{"formula": "tetragonal Ba2FeNbO6", "sg": "P4/mmm", "case": "neutral O vacancy (VO) (next to 1 Fe and 1 Nb), calculated in a cell of 30 atoms", "xc": "DFT (PBEsol)", "remark": "not the ground state", "electronic density of states near the Fermi level (within about 0.4 eV) [states/eV per atom]": 0.245, "degree of spin polarisation around EF [%]": -55.89, "net spin magnetic moment per cell [μB]": 10.85, "highest spin magnetic moment among all atomic sites [μB]": 3.461}